Formula & Case & Functional & Largest ∠C–Sn–O [°] \\
\hline
gaseous SnMe3(OCH2CF3)⁺ & doublet, cation of: trimethyl(2,2,2-trifluoroethoxo)tin & ωB97X-D3(BJ) & 114 \\
gaseous SnMe3(OH) & name: hydroxotrimethyltin & ωB97X-D3(BJ) & 108 \\
gaseous SnMe3(OH)⁺ & doublet, cation of: hydroxotrimethyltin & ωB97X-D3(BJ) & 115 \\